According to PBEsol on r2SCAN geometries, Na dissolved in molybdenum mononitride (MoN) (space group Pnma, #62) (element-rich limits at μ_i = μ_i(pure element) or where a vacancy formation energy reaches zero, other compounds neglected) (remark: the same calculation in r2SCAN missed its lab check; the perfect host can distort, which makes this less sure; this route is in doubt) has an equilibrium E_a for Mo-vacancy-assisted diffusion from the ground-state site, Mo-rich of 3.92 eV and a N-rich equilibrium activation enthalpy of diffusion via V_Mo, with its most stable site as the zero of energy of 2.85 eV.